Computed values

Task: estimate the RPBE result for a sheet of CaCdCl4.
Answer: ionization potential 8.01 eV

Task: estimate the RPBE result for an ultrathin sheet of Pt4Tl2Bi3Br3 (fixed Pt4Tl2Bi3I3 cell) (remark: doubtful).
Answer: ionization potential 4.77 eV

Task: estimate the DFT-r2SCAN result for an ultrathin sheet of HfSSe (remark: doubtful).
Answer: ionization potential 6.05 eV

Q: What does DFT-HSE06 give for an ultrathin sheet of HfSTe (remark: doubtful)?
A: The ionization potential is 4.85 eV.